DFT results

We ran r2SCAN ΔSCF on r2SCAN+rVV10 geometries on a C atom (in C4H12GaN2; bonded to 3 H and N; one of 4 alike) of the adsorbed product of the step O-H* + Ga(NMe2)3 → O-Ga(NMe2)2* + HNMe2 on OH-terminated m-HfO₂(1̄11) (terminal OH: 2.3 nm⁻², bridging OH: 2.3 nm⁻²) (coverage 0.76 per nm²) (remark: not checked against measurements; the product may have lower forms) and found that its core-level C 1s binding-energy shift (relative to C bonded to 3 H and N in gaseous Ga(NMe2)3) is -0.54 eV, its initial-state part of the C 1s shift (relative to C bonded to 3 H and N in gaseous Ga(NMe2)3) is 0.62 eV and its final-state (screening) part of the C 1s shift (relative to C bonded to 3 H and N in gaseous Ga(NMe2)3) is -1.16 eV.
When an intermediate of the gas-phase ligand exchange TaH(CH3)2Cl2 + AlH3 → TaH2(CH3)Cl2 + AlH2(CH3) (singlet, with both the old and the new bonds) is calculated with ωB97X-D3(BJ), the d(Al–C) for the bond formed by the reaction is 2.13 Å and the Mayer bond order of the new Al–C bond made by the reaction is 0.56.
We ran LAK with a full core hole on r2SCAN geometries on an O atom (neighbours Ga at 1.87 Å (which has 4 O), Ga at 1.89 Å (4 O), In at 2.11 Å (5 O); 2.23 Å from the defect) at an O vacancy (charge 0; the missing O was bonded to 3 Ga; nearest metals Ga at 1.5 Å, Ga at 1.6 Å, Ga at 2.3 Å, In at 3.1 Å and Ga at 3.4 Å) in amorphous In-Ga mixed oxide with a molar In-to-Ga ratio of 1:5 (remark: such values missed their lab check; a learned potential made the glass) and found that its O K-edge XAS onset shift vs. the same atom in the defect-free structure is 0.10 eV and its O K-edge XANES centroid shift (same atom, with defect minus without) is -0.16 eV.
When the oxygen–vacancy complex (Oᵢ–Va_{Ta}) in cubic elemental tantalum (space group #229) is calculated with RPBE (remark: not checked against measurements), the ΔEf relative to the most stable O site is 1.95 eV.